DFT (r2SCAN) gives a random alloy of MgTa0.5Bi1.5O6 (P42/mnm) an alloy formation energy relative to the end members of 12.3 meV/atom, a symmetric Margules parameter W of 0.295 eV per shared site, a density ρ of 7.81 g/cc and an excess volume relative to Vegard's law of 0.1 %.

DFT (r2SCAN) predicts that a random substitutional alloy of Te0.875Se0.125O3 (R-3c) has an alloy formation energy relative to the end members of 8.0 meV/atom, a symmetric Margules parameter W of 0.293 eV per shared site, a density ρ of 6.25 g/cc and an excess volume relative to Vegard's law of 0.0 %.

DFT (r2SCAN) predicts that a random substitutional alloy of Zr2InN0.5C0.5 (P63/mmc) has an alloy formation energy relative to the end members of -17.3 meV/atom, a symmetric Margules parameter W of -0.277 eV per shared site, a density ρ of 7.18 g/cc and an excess volume relative to Vegard's law of 0.0 %.

DFT (r2SCAN) predicts that a random substitutional alloy of Gd2Si0.25Ge0.75O5 (P21/c) has an alloy formation energy relative to the end members of 3.1 meV/atom, a symmetric Margules parameter W of 0.133 eV per shared site, a total spin moment per atom of 0.00 μ_B/atom, a density ρ of 7.02 g/cc and an excess volume relative to Vegard's law of 0.1 %.